Simulation summary

intermetallic TiW₂Sn (P4/nmm), (001) surface plane by r2SCAN -> electron work function 4.36 eV
Ni₅AlP (nickel aluminum phosphide) (P4/mmm), (113) surface plane, spin-paired calculation by LDA -> electron work function 5.18 eV